First-principles data

* Pt-Ag compound Pt3Ag7 (No. 25), (110) face, film thickness 4.6 Å: PBEsol surface energy 1.27 J/m2
* ordered CrGaSe0.5S2.5 (No. 8): r2SCAN+rVV10 mean electron mass 0.90 m_e
* Ca-Mg-In compound CaMgIn (No. 157): BEEF-vdW density of states within about 0.4 eV of the Fermi level 0.577 states/eV per atom
* magnesium cadmium zinc sulfide MgCdZn4S6 (No. 160), V(Cd)⁰ center, 48-atom supercell, elemental reference states: PET-OMAD-S (machine-learned potential) defect formation energy 3.15 eV
* Mn-Ag-Zn compound MnAgZn (No. 129): LDA (remark: doubtful: it includes the strain energy of another functional's geometry) energy of formation -0.01 eV/atom
* lithium iron oxide LiFeO3 (No. 148), H(i)⁰ center, 40-atom supercell, elemental reference states: WC (remark: doubtful: it includes the strain energy of another functional's geometry) defect formation energy -1.13 eV
* SrMnTeO6 (No. 149): PBEsol+DMFT calculated band gap 2.79 eV
* ordered In0.5Al0.5P0.5Sb0.5 (No. 156), (11-20) face, film thickness 4.2 Å: HISS electron affinity 3.55 eV